Simulation summary

- ZrMnP2S (Pbcm), no spin: r²SCAN+rVV10 enthalpy of formation -0.74 eV/atom
- monoclinic AlNbTi4 (P2_1/m): r2SCAN meta-GGA bulk modulus B 121 GPa